monoclinic ZrO2, Al substitutional on Zr, charge -1, no free-carrier scattering, averaged over directions | PBEsol (partly with r²SCAN force constants) + T-matrix and Boltzmann transport (remark: the same calculation in r2SCAN missed its lab check on dopants that give free carriers; the defect's scattering is probably a little low; the host's anharmonic force constants fit less well than usual) | number density of defects degrading the 300 K lattice thermal conductivity by 10% 8.5e+19 cm^-3
bixbyite In2O3 in Ia-3, S on O's site, neutral | PBEsol (partly with r²SCAN force constants) + T-matrix and Boltzmann transport (remark: the same calculation in r2SCAN missed its lab check) | number density of defects degrading the 300 K lattice thermal conductivity by 10% 9.7e+19 cm^-3
diamond cubic Si, H in an interstitial position, charge +1, no free-carrier scattering | r²SCAN + T-matrix and Boltzmann transport (remark: this method missed its lab check on dopants that give free carriers; rough, as an atom is too loosely held to be harmonic) | number density of defects degrading the 300 K lattice thermal conductivity by 10% 2.3e+19 cm^-3 | number density of defects degrading the 300 K lattice thermal conductivity by 50% 7.6e+20 cm^-3
alpha-BeO, B substitutional on Be, charge +1, no free-carrier scattering, averaged over directions | HSE06 (partly with r²SCAN force constants) + T-matrix and Boltzmann transport (remark: the same calculation in r2SCAN missed its lab check on dopants that give free carriers; the defect's scattering is probably a little low) | number density of defects degrading the 300 K lattice thermal conductivity by 10% 2.2e+19 cm^-3 | number density of defects degrading the 300 K lattice thermal conductivity by 50% 4.2e+20 cm^-3
periclase (MgO), Pb substitutional on Mg, neutral | PBEsol (partly with r²SCAN force constants) + T-matrix and Boltzmann transport (remark: the same calculation in r2SCAN missed its lab check) | number density of defects degrading the 300 K lattice thermal conductivity by 10% 1.2e+19 cm^-3 | number density of defects degrading the 300 K lattice thermal conductivity by 50% 1.9e+20 cm^-3
β-SiC, Be substitutional on C, charge +4, Be relaxed off the site, like an interstitial beside a vacancy, no free-carrier scattering | r²SCAN + T-matrix and Boltzmann transport (remark: this method missed its lab check on dopants that give free carriers; the defect's scattering is probably a little low; may not be converged in the phonon mesh) | number density of defects degrading the 300 K lattice thermal conductivity by 10% 3.9e+18 cm^-3 | number density of defects degrading the 300 K lattice thermal conductivity by 50% 7.4e+19 cm^-3
zinc-blende InP in F-43m, Re on In's site, neutral | PBEsol (partly with r²SCAN force constants) + T-matrix and Boltzmann transport (remark: the same calculation in r2SCAN missed its lab check; from a small supercell, whose images affect the defect strongly) | number density of defects degrading the 300 K lattice thermal conductivity by 10% 7.3e+18 cm^-3 | number density of defects degrading the 300 K lattice thermal conductivity by 50% 1.2e+20 cm^-3
3C-GaP, Si substitutional on P, charge -1, no free-carrier scattering | PBEsol (partly with r²SCAN force constants) + T-matrix and Boltzmann transport (remark: the same calculation in r2SCAN missed its lab check on dopants that give free carriers; the defect's scattering is probably a little low) | number density of defects degrading the 300 K lattice thermal conductivity by 10% 4.8e+19 cm^-3 | number density of defects degrading the 300 K lattice thermal conductivity by 50% 8.2e+20 cm^-3
ZnInGaO4 in R3m, Si on Zn's site, ordered model, charge +2, no free-carrier scattering, averaged over directions | r²SCAN + T-matrix and Boltzmann transport (remark: this method missed its lab check on dopants that give free carriers; the defect's scattering is probably a little low; the real, disordered material conducts heat much less well) | number density of defects degrading the 300 K lattice thermal conductivity by 10% 1.9e+19 cm^-3 | number density of defects degrading the 300 K lattice thermal conductivity by 50% 4.5e+20 cm^-3
rutile SnO2, Hf substitutional on Sn, neutral, averaged over directions | HSE06 (partly with r²SCAN force constants) + T-matrix and Boltzmann transport (remark: the same calculation in r2SCAN missed its lab check) | number density of defects degrading the 300 K lattice thermal conductivity by 10% 4.4e+19 cm^-3 | number density of defects degrading the 300 K lattice thermal conductivity by 50% 9e+20 cm^-3
C in Fd-3m, interstitial Mn, charge +1, no free-carrier scattering | PBEsol (partly with r²SCAN force constants) + T-matrix and Boltzmann transport (remark: the same calculation in r2SCAN missed its lab check on dopants that give free carriers; from a small supercell, whose images affect the defect strongly; rough, as a distortion around the defect is nearly unstable) | number density of defects degrading the 300 K lattice thermal conductivity by 10% 6.8e+17 cm^-3 | number density of defects degrading the 300 K lattice thermal conductivity by 50% 9.2e+18 cm^-3
cubic GaSb, Ge substitutional on Ga, charge +1, no free-carrier scattering | HSE06 (partly with r²SCAN force constants) + T-matrix and Boltzmann transport (remark: the same calculation in r2SCAN missed its lab check on dopants that give free carriers; the defect's scattering is probably a little low; the change in the bonds probably reaches beyond the atoms calculated) | number density of defects degrading the 300 K lattice thermal conductivity by 10% 2.1e+20 cm^-3
Ge-I, substitutional Sn impurity, neutral | r²SCAN + T-matrix and Boltzmann transport (remark: this method missed its lab check) | number density of defects degrading the 300 K lattice thermal conductivity by 10% 3.7e+19 cm^-3 | number density of defects degrading the 300 K lattice thermal conductivity by 50% 9.4e+20 cm^-3
AlSb (aluminum antimonide) in F-43m, P substitutional on Al, neutral | r²SCAN + T-matrix and Boltzmann transport (remark: this method missed its lab check) | number density of defects degrading the 300 K lattice thermal conductivity by 10% 2.3e+18 cm^-3 | number density of defects degrading the 300 K lattice thermal conductivity by 50% 3.4e+19 cm^-3
wurtzite AlN in P63mc, C substitutional on Al, charge +1, no free-carrier scattering, averaged over directions | HSE06 (partly with r²SCAN force constants) + T-matrix and Boltzmann transport (remark: the same calculation in r2SCAN missed its lab check on dopants that give free carriers; the defect's scattering is probably a little low) | number density of defects degrading the 300 K lattice thermal conductivity by 10% 2.1e+19 cm^-3 | number density of defects degrading the 300 K lattice thermal conductivity by 50% 3.5e+20 cm^-3
beta-Si3N4, H substitutional on N, 2c (on the threefold axis) N site, charge +2, no free-carrier scattering, averaged over directions | PBEsol (partly with r²SCAN force constants) + T-matrix and Boltzmann transport (remark: the same calculation in r2SCAN missed its lab check on dopants that give free carriers; the defect's scattering is probably a little low; this method makes the pure crystal's conductivity far too high; a defect's relative effect may be much too large; rough, as a distortion around the defect is nearly unstable) | number density of defects degrading the 300 K lattice thermal conductivity by 10% 6.7e+18 cm^-3 | number density of defects degrading the 300 K lattice thermal conductivity by 50% 9.4e+19 cm^-3
wurtzite GaN in P63mc, Sc substitutional on Ga, neutral, averaged over directions | r²SCAN + T-matrix and Boltzmann transport (remark: this method missed its lab check) | number density of defects degrading the 300 K lattice thermal conductivity by 10% 2.5e+19 cm^-3 | number density of defects degrading the 300 K lattice thermal conductivity by 50% 3.2e+20 cm^-3
α-Al2O3 in R-3c, H substitutional on O, charge +1, no free-carrier scattering, averaged over directions | PBEsol (partly with r²SCAN force constants) + T-matrix and Boltzmann transport (remark: the same calculation in r2SCAN missed its lab check on dopants that give free carriers; the defect's scattering is probably a little low) | number density of defects degrading the 300 K lattice thermal conductivity by 10% 1.2e+20 cm^-3
cubic CdTe, Zn substitutional on Cd, neutral | PBEsol (partly with r²SCAN force constants) + T-matrix and Boltzmann transport (remark: the same calculation in r2SCAN missed its lab check; a lower structure may have been missed; this charge state may not be the stable one) | number density of defects degrading the 300 K lattice thermal conductivity by 10% 1.2e+20 cm^-3
zincblende GaAs in F-43m, P in an interstitial position, charge +1, no free-carrier scattering | HSE06 (partly with r²SCAN force constants) + T-matrix and Boltzmann transport (remark: the same calculation in r2SCAN missed its lab check on dopants that give free carriers; the defect's scattering is probably a little low; from a small supercell, whose images affect the defect strongly) | number density of defects degrading the 300 K lattice thermal conductivity by 10% 3.2e+18 cm^-3 | number density of defects degrading the 300 K lattice thermal conductivity by 50% 5.3e+19 cm^-3
c-BP, O in an interstitial position, neutral | r²SCAN + T-matrix and Boltzmann transport (remark: this method missed its lab check; rough, as an atom is too loosely held to be harmonic) | number density of defects degrading the 300 K lattice thermal conductivity by 10% 5.7e+18 cm^-3 | number density of defects degrading the 300 K lattice thermal conductivity by 50% 1e+20 cm^-3
zincblende Ge0.5Si0.5, Se substitutional on Ge, ordered model, charge +1, 1 unpaired electron, no free-carrier scattering | PBEsol (partly with r²SCAN force constants) + T-matrix and Boltzmann transport (remark: the same calculation in r2SCAN missed its lab check on dopants that give free carriers; leaves out scattering by the defect's spin or reorientation; from a small supercell, whose images affect the defect strongly; the real, disordered material conducts heat much less well) | number density of defects degrading the 300 K lattice thermal conductivity by 10% 3.8e+18 cm^-3 | number density of defects degrading the 300 K lattice thermal conductivity by 50% 6.7e+19 cm^-3
alpha-Ga2O3, P substitutional on Ga, charge +2, no free-carrier scattering, averaged over directions | PBEsol (partly with r²SCAN force constants) + T-matrix and Boltzmann transport (remark: the same calculation in r2SCAN missed its lab check on dopants that give free carriers; the defect's scattering is probably a little low) | number density of defects degrading the 300 K lattice thermal conductivity by 10% 1.3e+20 cm^-3
zincblende AlAs in F-43m, P substitutional on Al, neutral | r²SCAN + T-matrix and Boltzmann transport (remark: this method missed its lab check) | number density of defects degrading the 300 K lattice thermal conductivity by 10% 1.3e+18 cm^-3 | number density of defects degrading the 300 K lattice thermal conductivity by 50% 2.3e+19 cm^-3